Calculated properties

Q: What does PET-OMat-S (machine-learned potential) give for Bi substituting for Co in D019 MoCo3 [P63/mmc] (1 in 18)?
A: The substitution energy E_sub is 3.26 eV.

Q: What does GGA-PBEsol give for a neutral nickel vacancy (VNi) (site 1 of 2) in Ni6CuGe [P-6m2, No. 187] (24-atom supercell, referenced to the pure elements)?
A: The defect formation energy is 1.27 eV.

Q: What does r²SCAN give for Fe3Pt6MnNi2 [C2/m, No. 12] (remark: not the ground state)?
A: The net magnetization is 1.56 Bohr magnetons per atom.

Q: What does GGA-PBEsol give for the (001) surface of Cs2HgF4 [I4/mmm] (7.1 Å film)?
A: The electron affinity is 2.65 eV.

Task: estimate the GGA-PBEsol result for As substituting for O (next to 2 Zr) in Ruddlesden-Popper Ba2ZrO4 [I4/mmm] (1 in 20).
Answer: net spin magnetization integrated over the cell 1 Bohr magnetons and largest atomic spin magnetic moment 0.414 Bohr magnetons

Q: What does HISS give for the PdNi4(101) surface [I4/mmm, No. 139] (10.1-Å-thick slab)?
A: The computed bandgap energy is 0.00 eV.

Q: What does HSE give for antimony at the cadmium position (SbCd) (site 2 of 2) in Cd2HgS3 [P6_3mc, No. 186] (site fraction 1/12) (remark: doubtful)?
A: The computed width of the largest electronic gap close to E_F is 1.289 eV.

Task: estimate the HSE12s result for the (001) surface of Ti2V2C3 [C2/m] (14.8 Å film).
Answer: computed bandgap energy 0.00 eV

Q: What does HSEsol give for the InAlSe2(001) surface [C2/c, No. 15] (7.4-Å-thick slab)?
A: The ionization potential (IP) is 5.43 eV.

Task: estimate the GAM result for BaSr2Ag12 [Fmmm, No. 69].
Answer: density of electronic states g(E) within roughly 0.4 eV on either side of the Fermi level 0.364 states/eV per atom

Q: What does PET-MAD-S 1.6 (machine-learned potential) give for a neutral Hg-on-Cd antisite (site 2 of 2) in Cd2HgZn3S6 [Pm] (24-atom cell, from the pure elements)?
A: The defect formation energy is 1.20 eV.

Q: What does GGA-PBEsol give for platinum at the silicon position (PtSi) in ThSi2-type YSi2 (site fraction 1/20)?
A: The density of electronic states g(E) within roughly 0.4 eV on either side of the Fermi level is 0.407 states/eV per atom.

Task: estimate the r²SCAN result for a neutral nitrogen vacancy (VN) (site 2 of 5) in InAl5N5P [Cm, No. 8] (36-atom supercell, referenced to the pure elements).
Answer: defect formation energy 5.03 eV

Task: estimate the GGA-PBEsol result for the In2TeSe(11-20) surface [R-3m, No. 166] (8.5-Å-thick slab).
Answer: surface energy per unit area 0.35 J m-2

Q: What does PBEsol+DMFT give for Ti2TaBi [P4/mmm]?
A: The largest local d moment surviving at long times in the paramagnet is 0.143 Bohr magnetons, the largest instantaneous d-shell moment m_inst is 1.650 Bohr magnetons and the m*/m_band is 1.155.

Task: estimate the HSE result for the (010) surface of Y3Zn2Si4 [C2/m] (8.1 Å film) (remark: doubtful: it includes the strain energy of another functional's geometry).
Answer: surface energy per unit area 1.26 J m-2

Task: estimate the PBEsol+D3(BJ) result for the CsAuTe(001) surface [Pmma, No. 51] (21.8-Å-thick slab).
Answer: ionization potential (IP) 3.05 eV

Q: What does LDA give for molybdenum at the scandium position (MoSc) (15-fold site) in Sc5Si3 [P6_3/mcm, No. 193] (site fraction 1/20)?
A: The density of electronic states g(E) within roughly 0.4 eV on either side of the Fermi level is 0.710 states/eV per atom.

Q: What does HSE give for a sheet of YGaI4 [C2/m, No. 12] (number of layers: 1)?
A: The computed bandgap energy is 2.14 eV.

Q: What does r²SCAN give for Zr5GaCdIn [Ima2]?
A: The density is 7.245 g/cc, the mean nearest-neighbour distance is 2.862 Å, the lattice parameter along the a axis is 5.446 Å, the cell parameter along the b axis is 11.25 Å, the length of lattice vector c is 11.27 Å and the average nearest-neighbor distance around Cd (CN = 10) is 3.076 Å.

Q: What does r²SCAN+SOC give for the Au3Ag7(110) surface [C2/m, No. 12] (7.8-Å-thick slab)?
A: The density of electronic states g(E) within roughly 0.2 eV on either side of the Fermi level is 0.294 states/eV per atom.

Task: estimate the r²SCAN+rVV10 result for Hf6O [C2/m, No. 12].
Answer: density of electronic states g(E) within roughly 0.4 eV on either side of the Fermi level 0.568 states/eV per atom

Q: What does r²SCAN+D3(BJ) give for a sheet of GeSeTe [C2/m, No. 12] (number of layers: 1)?
A: The density of electronic states g(E) within roughly 0.2 eV on either side of the Fermi level is 0.374 states/eV per atom.

Q: What does r²SCAN+SOC give for platinum at the palladium position (PtPd) (11-fold site) in ZrPd6Si4 [P-6m2, No. 187] (site fraction 1/36)?
A: The density of electronic states g(E) within roughly 0.4 eV on either side of the Fermi level is 0.375 states/eV per atom.